Calculated properties

Crystal  Symmetry  System  experiment  Theory  Remark  εs
Al4AsP3  Amm2  -  -  PBEsol  -  10.8
scheelite YNbO4  -  +1.6% biaxial strain in the (001) plane  -  r²SCAN  -  18.3
BeZn3S4  P-43m  +1.6% uniaxial strain along [001]  -  r²SCAN+D3(BJ)  -  8.2
Cs2SeCl4Br2  I4/mmm  +1.5% biaxial strain in the (001) plane  -  r²SCAN  -  7.1
Y3InS6  R3  -  -  PBEsol  -  17.9
Hf2GeN4  I-42d  -  -  PBEsol  -  30.7
MgB2GeN4  I-42m  +2.4% uniaxial strain along [100], other dimensions held  -  PBEsol  -  12.1
Sr4SbTe2Cl  I4/mmm  -2.4% biaxial strain in the (100) plane  -  r²SCAN  doubtful  15.6
Al3BN4  P-43m  at 6 GPa  -  LDA  -  9.2
BaSrAuP  F-43m  -  -  PBEsol  doubtful  39.5
ZrMo2O8  Pmn21  -  -  r²SCAN+D3(BJ)-ATM  -  11.7
Sr2Nb2O7  Cmc2_1  -  static permittivity 42 (at 100 kHz)  PBEsol  -  54.0
Cs3RbAu2P2  Pm  -3% biaxial strain in the (001) plane  -  PBEsol  doubtful  13.6
wurtzite BSb  -  -  -  PBEsol  doubtful  11.7
Ba2AlO3Br  P4/nmm  -  -  r²SCAN+D3(BJ)  -  13.7
SrLuAgS3  Cmcm  -  -  PBEsol  -  18.7